According to r²SCAN, an H atom (neighbours Zn at 1.68 Å (which has 3 O), In at 1.98 Å (6 O); nearest O at 2.41 and 2.74 Å) at an O vacancy holding one H (charge 0; as H on metal; the missing O was bonded to 2 In, 1 Ga and 1 Zn; nearest metals In at 1.9 Å, In at 2.1 Å, Zn at 2.2 Å, Ga at 3.3 Å and Ga at 3.4 Å) in amorphous InGaZnO4 (remark: not checked against measurements; a learned potential made the glass; it may ionize in a larger cell; this form is never the stable one in HSE06) has an isotropic ¹H HFCC of 15 MHz, a principal ¹H hyperfine coupling constant of least magnitude of 14.4 MHz, a ¹H hyperfine interaction along the principal axis of second-strongest coupling of 14.4 MHz and a principal hyperfine parameter Aii of ¹H (largest in magnitude) of 16.1 MHz.

At the r²SCAN level, an H atom (neighbours Ga at 1.68 Å (which has 4 O), Ga at 2.00 Å (4 O); nearest O at 2.48 and 2.52 Å) at an O vacancy holding one H (charge 0; as H on metal; the missing O was bonded to 3 Ga; nearest metals Ga at 1.8 Å, Ga at 2.0 Å, Ga at 2.6 Å, Ga at 2.7 Å and Ga at 3.0 Å) in amorphous form of Ga2O3 (remark: not checked against measurements; a learned potential made the glass; it may ionize in a larger cell; this form is never the stable one in HSE06) shows an isotropic ¹H HFCC of 12.7 MHz, a principal ¹H hyperfine coupling constant of least magnitude of 11.1 MHz, a ¹H hyperfine interaction along the principal axis of second-strongest coupling of 12.1 MHz and a principal hyperfine parameter Aii of ¹H (largest in magnitude) of 15.1 MHz.

According to r²SCAN, an H atom (neighbours Zn at 1.73 Å (which has 3 O), Zn at 1.96 Å (4 O); nearest O at 2.28 and 2.52 Å) at interstitial H (charge 0; as H on metal; nearest metals Zn at 1.7 Å, Zn at 2.0 Å, Ga at 2.6 Å, Ga at 3.3 Å and In at 3.3 Å) in amorphous In-Ga-Zn oxide (In:Ga:Zn = 1:1:2) (remark: a learned potential made the glass; the structure isn't a minimum in HSE06; this form is never the stable one in HSE06) has an isotropic ¹H HFCC of 755 MHz, a principal ¹H hyperfine coupling constant of least magnitude of 753 MHz, a ¹H hyperfine interaction along the principal axis of second-strongest coupling of 754 MHz and a principal hyperfine parameter Aii of ¹H (largest in magnitude) of 757 MHz.

At the r²SCAN level, an H atom (neighbours Ga at 1.69 Å (which has 4 O), Ga at 1.82 Å (4 O); nearest O at 2.65 and 2.68 Å) at an O vacancy holding one H (charge 0; as H on metal; the missing O was bonded to 3 Ga; nearest metals Ga at 1.9 Å, Ga at 1.9 Å, Ga at 2.0 Å, Ga at 3.1 Å and Ga at 3.6 Å) in indium gallium oxide (amorphous, 1 In per 5 Ga) (remark: not checked against measurements; a learned potential made the glass; this form is never the stable one in HSE06) shows an isotropic ¹H HFCC of 85.5 MHz, a principal ¹H hyperfine coupling constant of least magnitude of 78.2 MHz, a ¹H hyperfine interaction along the principal axis of second-strongest coupling of 80.9 MHz and a principal hyperfine parameter Aii of ¹H (largest in magnitude) of 97.3 MHz.